Computed values

r²SCAN run on ScZrMo4 in F-43m finished: V/N = 18.1 Å³ per atom